Calculated properties

We ran r²SCAN on GaAu₃Ca₂Ge₄ (P4̄m2, #115) and found that its optical absorption per unit volume of a small spherical particle in water between 400 and 700 nm is 16 μm²/μm³ and its optical absorption per unit volume of a small spherical particle in water between 700 and 1350 nm is 6.1 μm²/μm³. We ran r²SCAN on RhKO₃ (R3̄, #148) and found that its shortest Rh–O distance is 1.95 Å and its shortest K–O distance is 2.55 Å. When AlMnZnS₄ (Imma, #74) is calculated with r²SCAN, the d ln μ/d ln V of the magnetic moment μ is 0.40 and the bulk modulus (K) is 88.4 GPa. When IrFeTl₂O₆ (R3̄, #148) is calculated with HSE06, the computed minimum direct band gap is 0.37 eV.